formula, space group, method, remark, result
Cs2KCuF6, Fm-3m, hybrid DFT (HSE06), without LO-TO splitting, ω_max(Γ) 493 cm-1
ZnRh2Mo, "P4/mmm, No. 123", vdW-DF2, -, elastic stiffness c13 120.0 GPa; elastic stiffness c33 204.8 GPa; elastic stiffness c44 87.67 GPa; ν (Hill average) 0.292; longitudinal wave velocity of the polycrystalline aggregate 5.189 km s⁻¹; polycrystalline shear wave velocity 2.812 km s⁻¹